Simulation summary

Compound, Symmetry, Case, Theory, Remark, Result
Mg2RhNiSb2, Ibam, "(010) surface, 6.2 Å film", GGA-PBEsol, -, density of states N(E) averaged over approximately EF ± 0.2 eV 0.954 states/eV per atom
SnAuBa (11-20) surface, P-6m2, d_slab = 7.3 Å, SG4, -, density of states N(E) averaged over approximately EF ± 0.2 eV 0.674 states/eV per atom
Ni₃Pt₃Mo (0001) surface, P6₃/m, d_slab = 8.6 Å, r2SCAN meta-GGA, -, density of states N(E) averaged over approximately EF ± 0.2 eV 0.990 states/eV per atom
ScTi2Fe3, P4/mmm, "(110) surface, 12.5 Å film", r2SCAN meta-GGA, doubtful, density of states N(E) averaged over approximately EF ± 0.2 eV 0.733 states/eV per atom; near-EF spin polarization -45.35 %; largest atomic spin magnetic moment 2.560 Bohr magnetons
MnIr₂Te₆, -, "thin (010)-oriented layer, thickness ≈ 8 Å, indices referred to the ordered cell", DFT-LDA, -, density of states N(E) averaged over approximately EF ± 0.2 eV 0.591 states/eV per atom; near-EF spin polarization -3.37 %; largest atomic spin magnetic moment 3.172 Bohr magnetons
InZnPd₄Sc₂ (10-10) surface, R-3m, d_slab = 3.9 Å, r2SCAN meta-GGA, -, density of states N(E) averaged over approximately EF ± 0.2 eV 0.538 states/eV per atom
BiFr₃, -, "thin (110)-oriented layer, roughly 10 Å in thickness, outermost Fr sites occupied by Cs", GGA-PBEsol, -, density of states N(E) averaged over approximately EF ± 0.2 eV 0.655 states/eV per atom
L12 Ni₃Mn (311) surface, -, d_slab = 5.3 Å, GGA-PBEsol, -, density of states N(E) averaged over approximately EF ± 0.2 eV 1.354 states/eV per atom; near-EF spin polarization -26.00 %; largest atomic spin magnetic moment 3.745 Bohr magnetons
AlIr₂ZrCa (100) surface, I-4m2, d_slab = 8.4 Å, r2SCAN+SOC, -, density of states N(E) averaged over approximately EF ± 0.2 eV 0.518 states/eV per atom
Cu₄Pt (001) surface, I4/m, d_slab = 3.7 Å, SOGGA, -, density of states N(E) averaged over approximately EF ± 0.2 eV 0.373 states/eV per atom
Au9Sn, C2/m, -, HISS, -, density of states N(E) averaged over approximately EF ± 0.2 eV 0.232 states/eV per atom
Ta4Ru3Al, P4/mmm, -, r2SCAN meta-GGA, -, density of states N(E) averaged over approximately EF ± 0.2 eV 0.820 states/eV per atom
V2Mo, I4/mmm, "(110) surface, 10.6 Å film", r2SCAN meta-GGA, -, density of states N(E) averaged over approximately EF ± 0.2 eV 1.013 states/eV per atom
Ti2NbCN2, I4mm, "(100) surface, 9.1 Å film", r2SCAN+D3(BJ)-ATM, -, density of states N(E) averaged over approximately EF ± 0.2 eV 0.402 states/eV per atom
GaZnNi₄Hf₂ (10-10) surface, P-3m1, d_slab = 10.5 Å, r2SCAN+rVV10, -, density of states N(E) averaged over approximately EF ± 0.2 eV 0.549 states/eV per atom
Ru₅Hf₄Y (110) surface, P4/mmm, d_slab = 4.6 Å, r2SCAN meta-GGA, -, density of states N(E) averaged over approximately EF ± 0.2 eV 0.855 states/eV per atom
TiRhP, P-62m, "(10-10) surface, 21.5 Å film", MS-PBEl, -, density of states N(E) averaged over approximately EF ± 0.2 eV 0.711 states/eV per atom
NbCuSn, Pnma, "(010) surface, 3.9 Å film", r2SCAN meta-GGA, -, density of states N(E) averaged over approximately EF ± 0.2 eV 0.642 states/eV per atom
AgGdSi (10-10) surface, P-62m, d_slab = 18.1 Å, HSE06 hybrid DFT, -, density of states N(E) averaged over approximately EF ± 0.2 eV 0.126 states/eV per atom; near-EF spin polarization 33.59 %; largest atomic spin magnetic moment 7.107 Bohr magnetons
BaPtZn, P-6m2, "(11-20) surface, 17.5 Å film", r2SCAN+SOC, -, density of states N(E) averaged over approximately EF ± 0.2 eV 0.372 states/eV per atom
NiPtFe₄ (110) surface, Pmmm, d_slab = 6.2 Å, DFT-LDA, -, density of states N(E) averaged over approximately EF ± 0.2 eV 1.248 states/eV per atom; near-EF spin polarization -72.71 %; largest atomic spin magnetic moment 2.868 Bohr magnetons
Pt2NiIn4, R-3m, "(10-11) surface, 10.9 Å film", r2SCAN meta-GGA, -, density of states N(E) averaged over approximately EF ± 0.2 eV 0.491 states/eV per atom
PdMoV₂ (110) surface, P4/mmm, d_slab = 6.5 Å, HSE06 hybrid DFT, -, density of states N(E) averaged over approximately EF ± 0.2 eV 0.583 states/eV per atom
AuAl, P4/nmm, "(101) surface, 8.8 Å film", r2SCAN meta-GGA, -, density of states N(E) averaged over approximately EF ± 0.2 eV 0.368 states/eV per atom